Calculated properties

DFT (r2SCAN) predicts that an O atom (bonded to 3 In and 1 Zn; 2.73 Å from the defect) at an O vacancy (charge +2; the missing O was bonded to 2 In and 2 Zn; nearest metals Zn at 2.2 Å, In at 2.4 Å, In at 2.4 Å, Ga at 3.0 Å and Zn at 3.5 Å) in InGaZnO₄ (amorphous) (remark: not checked against measurements; a learned potential made the glass; includes a lasting rearrangement of the glass; without the cell's charged background, about 0.2 eV higher per unit of positive charge; with the core hole its sign may differ) has an initial-state ΔBE(O 1s) vs. the O mean in the defect-free film of 0.02 eV and a change in the atom's initial-state O 1s binding energy on introducing the defect of 0.19 eV.